Within r²SCAN+D3(BJ), AtBr2Cl (space group Cmc21, No. 36) (remark: doubtful: it relaxed to a cell whose proportions differ from the given one's by over 8%) is found to have a bulk modulus B of 13 GPa.
CoCuSn4 (space group P4/mmm, No. 123) was studied in PBEsol, where its bulk modulus B equals 89 GPa.
Within PET-OMAD-S (machine-learned potential), ordered Sr4Te0.5Se2.5 (space group C2/m, No. 12) is found to have a bulk modulus B of 31 GPa.
LiInF3 (space group P-1) was studied in PBEsol, where its bulk modulus B equals 27 GPa.